Computed values

Formula; Symmetry; Theory; Remark; Result
RhBr₃; C2/m, No. 12; HSEsol; -; calculated minimum direct band gap 2.732 eV
Nb₂CSi; P6₃/mmc, No. 194; HSE12; -; "elastic tensor component C33 390.0 GPa; elastic tensor component C44 215.4 GPa; Poisson's ratio νH in the Hill approximation 0.270; polycrystalline P-wave velocity 7.651 km s⁻¹; transverse elastic wave velocity in the polycrystal 4.293 km s⁻¹; ΘD (elastic) 595.3 K"
Ga₂InAsSb₂; Imm2, No. 44; PET-MAD-S 1.6 (machine-learned potential); without LO-TO splitting; highest optical phonon frequency at Γ 230 cm^-1
ZrNbAl; I4/mmm, No. 139; PBEsol+DMFT; -; "largest paramagnetic-state d-shell local moment at long times 0.103 μB; largest equal-time local magnetic moment of any d shell 1.745 μB; quasiparticle mass enhancement 1/Z 1.056"
BaFeZnF₆; P312, No. 149; r2SCAN; -; E_f -3.03 eV atom⁻¹
BaAlAs₂O₈; P-3m1, No. 164; r2SCAN; -; E_f -2.01 eV atom⁻¹
ordered HgSe₀.₂Te₀.₈; R3m, No. 160; r²SCAN+rVV10; -; E_f -0.16 eV atom⁻¹
Sn₄Ge₇Si; P3m1, No. 156; r2SCAN; -; lowest Γ-point phonon frequency excluding acoustic modes (imaginary reported as negative) 29.51 cm^-1